Computed values

PBE gives HfZrSe4 in I-4m2 (remark: doubtful) a Hill shear modulus of 30.20 GPa, a Young's modulus (Voigt–Reuss–Hill average) of 73.12 GPa, a C11 of 166.9 GPa, a C12 of 25.88 GPa, a C13 of 13.27 GPa and a C33 of 36.51 GPa.

PET-OMat-S (machine-learned potential) predicts that ZrTi2Mo2N5 (zirconium titanium molybdenum nitride) in C2/m, No. 12 has a formation energy of -1.17 eV atom⁻¹.